First-principles data

Compound  Case  Method  Remark  Activation barrier from the adsorbed reactant [eV]
reaction Ru(C2H5)Cp(CO)2* → Ru(C2H5)Cp(CO)* + CO* on Ru(10-15) precovered with 4.1 C2H5 per nm²  1.69 nm² of surface per periodic cell  optB88-vdW//rev-vdW-DF2  the same calculation in rev-vdW-DF2 missed its lab check on clean surfaces' barriers  0.19